formula  space group  method  color coordinate L*  a*  CIELAB b* (+ yellow, − blue)  CIELAB chroma C*
Ca2Pt2Cu  C2/c, no. 15  r2SCAN meta-GGA  73  2  0.00  2
V3W2  C2/m, no. 12  r2SCAN meta-GGA  80  0.00  2  2
Ca3Pt3Ga8  Immm, no. 71  r2SCAN meta-GGA  80  -1  2  2
Ba3Pd2Zn9  Immm, no. 71  r2SCAN meta-GGA  83  1  5  5